TeO3 (R-3c): theory against experiment

Formation energy. Calculations give -0.965 eV/atom with RPA@r2SCAN, -1.014 eV/atom with r2SCAN+rVV10, -1.043 eV/atom with r2SCAN+U, -0.898 eV/atom with rev-vdW-DF2, -0.75 eV/atom with PBE, -0.91 eV/atom with the RPA on formation and cohesion (on PBEsol's orbitals), -0.798 eV/atom with SevenNet-l3i5 (machine-learned potential), -0.932 eV/atom with WC, -0.92 eV/atom with the RPA on formation and cohesion (on PBE's orbitals), -0.884 eV/atom with PBEsol, -1.009 eV/atom with MACE-MPA-0 (machine-learned potential), -0.949 eV/atom with SCAN, -0.778 eV/atom with HSE06 and -0.932 eV/atom with r2SCAN. Measurements give -352 kJ/mol, or -0.911 eV/atom (formation enthalpy), -348 kJ/mol, or -0.902 eV/atom (formation enthalpy, 298 K) and -83.6 kcal/mol, or -0.906 eV/atom (formation enthalpy).